DFT results

a-TiO$_2$ with a surface OH coverage of 4.1 per nm², reaction O-H* + MoO2Cl2 → O-MoO2Cl* + HCl at a full inhibitor layer of butylphosphonic acid (bound by BuPO3H2 + OH* → PC4H10O3* + H2O; 3.4 per nm²), less one molecule per cell,, 1.46 nm² of surface per supercell by ωB97M-V//r2SCAN+rVV10 (remark: not checked against measurements; one patch of a glass that a learned potential made; the reference layer relaxed to a lower form; the separated products may be too high) → reaction energy between isolated reactants and isolated products 1.16 eV
surface reaction Ta(CH$_3$O)$_5$* + H* → Ta(CH$_3$O)$_4$* + CH$_3$OH* on the Si-terminated TaSi$_2$(10$\bar{1}$2) surface by RPBE//rev-vdW-DF2 (remark: this method puts whole depositions too far uphill) → reaction energy with each species adsorbed separately -0.63 eV
the reaction H2O* → OH* + H* on Mo(111) by optB88-vdW//rev-vdW-DF2 (remark: not checked against measurements) → reaction energy with each species adsorbed separately -1.12 eV
the reaction CH2CHCCH2* + O* → CH2CCHCH* + OH* on Ir(111) by rev-vdW-DF2 (remark: not checked against measurements) → reaction energy with each species adsorbed separately 0.31 eV
the reaction Ru(C2H5)Cp(CO)2* → Ru(CH3CH)Cp(CO)2* + H* on Ru(10-11) by r2SCAN+rVV10//rev-vdW-DF2 (remark: this method puts whole depositions too far uphill) → reaction energy with each species adsorbed separately -1.43 eV
elementary step SiH$_2$OC(CH$_3$)(CHC(CH$_3$)(O))(ads) → acac(ads) + SiH$_2$(ads) on the Cu(111) surface, acac: acetylacetonate by RPBE//rev-vdW-DF2 (remark: not checked against measurements) → reaction energy with each species adsorbed separately 0.64 eV
CH$_3$C(C)(CH$_3$)NH$_2$* → CH$_3$C(CH$_3$)NH$_2$* + C* on Rh(111) by optB88-vdW//rev-vdW-DF2 (remark: not checked against measurements) → reaction energy with each species adsorbed separately 0.31 eV
NH* dissociation to H* and N* on the Ni/Si-terminated NiSi(111) surface by RPBE//rev-vdW-DF2 (remark: not checked against measurements) → reaction energy with each species adsorbed separately 0.19 eV
surface reaction Ti(CH$_3$)Cl$_3$* + AlH$_3$* → Ti(CH$_3$)Cl$_2$* + AlH$_3$Cl* on the Al-terminated γ-TiAl(110) surface by r2SCAN+rVV10//rev-vdW-DF2 (remark: this method puts whole depositions too far uphill; a bond is so stretched that an adsorbate may be little more than its pieces; the energy of spin polarization is rev-vdW-DF2's; the slab's lower magnetic state isn't used) → reaction energy with each species adsorbed separately -0.12 eV
dissociation of adsorbed Al(CH$_3$CH(CH$_2$)CH$_3$)2Cl into adsorbed Al(CH$_3$CH(CH$_2$)CH$_3$)Cl and CH$_3$CH(CH$_2$)CH$_3$ on Al/Ni-terminated NiAl(110) by optB88-vdW//rev-vdW-DF2 (remark: this method puts whole depositions too far uphill) → reaction energy with each species adsorbed separately 0.21 eV
methyl-terminated amorphous SiO$_2$ with residual OH (2.8 Si-CH$_3$ and 1.4 OH per nm²), a model of SiOCH, reaction Mo(CO)6 → Mo(CO)5* + CO, 1.45 nm² of surface per supercell by HSE06-D3(BJ)//r2SCAN+rVV10 (remark: not checked against measurements; one patch of a glass that a learned potential made; the slab may have a lower form) → energy change of reaction from isolated reactants to adsorbed products 0.35 eV, reaction energy between isolated reactants and isolated products 0.51 eV, reaction energy for desorption of the gaseous product 0.16 eV
the reaction N(CH3)3* → CH3N(CH2)CH3* + H* on Al/Rh-terminated RhAl(110) by RPBE//rev-vdW-DF2 (remark: not checked against measurements) → reaction energy with each species adsorbed separately 0.23 eV
RuCl2(CO)3* + H* -> RuCl(CO)3* + HCl* step on the Ru/Si-terminated CsCl-type RuSi(110) slab by optB88-vdW//rev-vdW-DF2 (remark: this method puts whole depositions too far uphill) → reaction energy with each species adsorbed separately 0.58 eV
*CH$_3$N(CH$_2$)CH$_2$CH$_2$N(CH$_3$)CH$_3$ → *CH$_3$N(CH$_3$)CH$_2$CH$_2$NCH$_3$ + *CH$_2$ on the Si-terminated (111) facet of CoSi$_2$ by optB88-vdW//rev-vdW-DF2 (remark: not checked against measurements) → reaction energy with each species adsorbed separately -0.57 eV
amorphous Si$_{40}$C$_{44}$H$_{60}$ (SiC:H, [H] = 42 at.%), reaction Si-H + H2O → Si-OH + H2 of one molecule with one Si-H bond, lowest identified by screening such bonds by PBE0-D3(BJ) on r2SCAN+rVV10 geometries (remark: the same calculation in r2SCAN+rVV10 missed its lab check on reaction energies; the glass is a bond-switching model) → E$_{products}$ − E$_{reactants}$ (free molecule and empty glass as reactants, byproduct removed to the gas phase) -0.90 eV
splitting of surface-bound Ta(CH$_3$)$_2$(NH$_2$)Cl$_2$ into surface-bound Ta(CH$_3$)(NH$_2$)Cl$_2$ and CH$_3$ on the nitrogen-terminated (10$\bar{1}$1) face of the epsilon phase of TaN by RPBE//rev-vdW-DF2 (remark: this method puts whole depositions too far uphill) → reaction energy with each species adsorbed separately -0.88 eV
a-Si$_3$N$_4$ slab terminated by NH$_2$ (4.3 nm⁻²) and NH (4.3 nm⁻²), reaction N-H* + Ru(cymene)(chd) → N-Ru(chd)(cymene·H)* (Ru(cymene)(chd) = (1,3-cyclohexadiene)(p-cymene)ruthenium), 1.16 nm² of surface per supercell by ωB97M-V//r2SCAN+rVV10 (remark: not checked against measurements; its edge-sharing tetrahedra may be unusually reactive; one patch of a glass that a learned potential made; the slab has a lower form) → energy change of reaction from isolated reactants to adsorbed products 0.57 eV
Si(100)-(2×1), with one H on each dimer atom, etch step (*Si)SiF3 + HCl(g) → *SiH + SiClF3(g) (HCl breaking the last Si-Si back bond; once the site has reacted with 2 HF), 1.18 nm² cell by r2SCAN+rVV10 (remark: not checked against measurements; other bonds change too) → reaction energy from the separated reactants to the adsorbed products, before desorption -0.35 eV
bare cobalt(0001), reaction [C6H5N]H* + MoO2Cl2 → [C6H5N]MoOCl2(OH)* at a full inhibitor layer of aniline (bound by aniline → C6H6N* + ½ H2; 2.0 per nm²), less one molecule per cell,, 1.47 nm² of surface per supercell by r2SCAN+rVV10 (remark: not checked against measurements; other bonds change too) → energy change of reaction from isolated reactants to adsorbed products -3.34 eV
transformation of surface-bound MoO(NH$_2$)(OH) into surface-bound MoO(H$_2$O)(NH) on the Mo/N-terminated (001) facet of β-phase Mo$_2$N by RPBE//rev-vdW-DF2 (remark: this method puts whole depositions too far uphill) → reaction energy with each species adsorbed separately 0.53 eV
cyclo[C(CH$_2$)CHCHCHCH]* → cyclo[C(CH)CHCHCHCH]* + H* on Ni-terminated δ-Ni$_2$Si(100) (axes b < a < c) by RPBE//rev-vdW-DF2 (remark: not checked against measurements) → reaction energy with each species adsorbed separately 0.65 eV
amorphous Nb2O5, reaction Nb-O + H2O → Nb-OH + H-O of one molecule with one Nb-O bond, at one 1.88 Å bond picked for a low transition state, with the attacked Nb bonded to 5 O, and the leaving O to 2 Nb at an angle of 99° to the bond by r2SCAN+rVV10 (remark: this method missed its lab check on reaction energies; a learned potential made the glass; other bonds change too; the search is unsure in glasses with a metal; the molecule splits at another bond first; the attacked bond doesn't fully break) → reaction energy ΔE referenced to the isolated molecule and the bare glass, negative if favorable -1.40 eV
bare W(110), reaction MoO2(acac)2 → MoO(acac)2* + O* (MoO2(acac)2 = bis(acetylacetonato)dioxomolybdenum), 1.48 nm² cell by rev-vdW-DF2//r2SCAN+rVV10 (remark: not checked against measurements; a structure isn't fully relaxed; other bonds change too) → E(adsorbed products) − E(separated reactants), with the surface annealed -6.20 eV
HfSiO$_4$ in the amorphous state, reaction Hf-O + HCl → Hf-Cl + H-O of one molecule with one Hf-O bond, single site chosen for low TS energy, bond length: 1.99 Å, attacked Hf coordination: 5 O, leaving O coordination: 1 Si + 1 Hf, bond angle at that O: 109° by r2SCAN on r2SCAN+rVV10 geometries (remark: the same calculation in r2SCAN+rVV10 missed its lab check on reaction energies; a learned potential made the glass; other bonds change too; the search is unsure in glasses with a metal; the attacked bond doesn't fully break) → reaction energy ΔE referenced to the isolated molecule and the bare glass, negative if favorable -0.48 eV